Calculated properties

We ran DFT-PBEsol on Sn_Bi in rhombohedral AlBiFe2O6 in R3 (substituted fraction x = 1/4) (remark: doubtful) and found that its net spin moment of the cell is 0.317 μB and its largest spin moment on one atom is 3.635 μB.

We ran mBJ on Pb substituting for Na in rock-salt NaF in Fm-3m (1 in 16) and found that its net spin moment of the cell is 1 μB and its largest spin moment on one atom is 0.403 μB.

When C_Ga in trigonal GaIn3SSe3 in P3m1 (substituted fraction x = 1/4) is calculated with DFT-HSE06 (remark: doubtful), the net spin moment of the cell is 0.500 μB and the largest spin moment on one atom is 0.039 μB.

When a neutral O vacancy in WO3 in Pm-3m (32-atom cell) is calculated with DFT-PBEsol (remark: doubtful: the moment doesn't fit the electron count, so bands are partly filled on this k-mesh), the net spin moment of the cell is 0.659 μB and the largest spin moment on one atom is 0.131 μB.

When Ga_Mn in rhombohedral MnS in R-3m (substituted fraction x = 1/14) is calculated with DFT-PBE, the net spin moment of the cell is 4.001 μB and the largest spin moment on one atom is 4.147 μB.

When Al_Ge in monoclinic GeO6Si2 in C2 (substituted fraction x = 1/4) is calculated with DFT-PBE, the net spin moment of the cell is 1 μB and the largest spin moment on one atom is 0.154 μB.

We ran DFT-r2SCAN on N_O (next to 1 Sn and 1 Zr) in tetragonal Ba2O6SnZr in P4/mmm (substituted fraction x = 1/24) and found that its net spin moment of the cell is 1 μB and its largest spin moment on one atom is 0.644 μB.

We ran DFT-PBE on Al_Ge in cubic GeMg2 (substituted fraction x = 1/8) (remark: doubtful) and found that its net spin moment of the cell is 0.396 μB and its largest spin moment on one atom is 0.072 μB.

When V_O[0] (site 2 of 6) in tetragonal O9Pb3Ti2Zr in P4mm (supercell of 30 atoms) is calculated with DFT-PBE (remark: doubtful), the net spin moment of the cell is 0.307 μB and the largest spin moment on one atom is 0.125 μB.

When Li_i[0] in tetragonal AgI in I-4m2 (+3% biaxial strain in the (001) plane, 32-atom supercell) is calculated with optB86b-vdW (remark: doubtful: the moment doesn't fit the electron count, so bands are partly filled on this k-mesh), the net spin moment of the cell is 0.749 μB and the largest spin moment on one atom is 0.137 μB.

When V_Ga[0] in alpha-Ga2O3 (supercell of 40 atoms) is calculated with DFT (LDA), the net spin moment of the cell is 3 μB and the largest spin moment on one atom is 0.322 μB.

We ran DFT-PBE on V_N[0] (next to 3 Al and 1 Sc) in trigonal Al2InN4Sc in P3m1 (supercell of 32 atoms) (remark: doubtful) and found that its net spin moment of the cell is 0.217 μB and its largest spin moment on one atom is 0.038 μB.

When Sn_Ti in rhombohedral AlO3Ti in R-3 (substituted fraction x = 1/8) is calculated with HSE03, the net spin moment of the cell is 8 μB and the largest spin moment on one atom is 0.893 μB.

When Te_I in tetragonal HINaRb in P4mm (25% Te doping) is calculated with DFT-r2SCAN, the net spin moment of the cell is 1 μB and the largest spin moment on one atom is 0.401 μB.

We ran SCAN on Ta substituting for Sn in SnSiO4 in I41/amd (25% Ta) (remark: doubtful) and found that its net spin moment of the cell is 0.333 μB and its largest spin moment on one atom is 0.073 μB.

We ran DFT-HSE06 on Sb substituting for Mo (next to 3 S and 3 Se) in Mo2S3Se in Pmn21 (12.5% Sb) and found that its net spin moment of the cell is 1 μB and its largest spin moment on one atom is 0.310 μB.